Simulation summary

formula & symmetry & functional & remark & a [Å] & length of lattice vector b [Å] \\
\hline
As & C2/m, monoclinic & GGA-PBEsol & doubtful: the cells may differ in a second way, such as a distortion that only some of them made, so their differences needn't come from the stated change & 3.798 & 3.813 \\